DFT results

Task: estimate the r²SCAN+D3(BJ)-ATM result for Y6Zn3AlGa2 (space group Immm) ([001] axis strained uniaxially by +1.2%).
Answer: D(E) averaged from about 0.4 eV below to about 0.4 eV above E_F 0.560 states/eV per atom, strain-induced change in total energy 1.140 meV atom⁻¹ and uniaxial stress (tension positive) 1.371 GPa

Task: estimate the DFT-r2SCAN result for ordered Hg0.75Mg0.25S (space group P-43m).
Answer: mass per unit volume 6.229 g/cm3, mean nearest-neighbour (NN) spacing 2.497 Å, length of lattice vector a 5.859 Å and average nearest-neighbor distance at the 4-coordinate Mg site 2.457 Å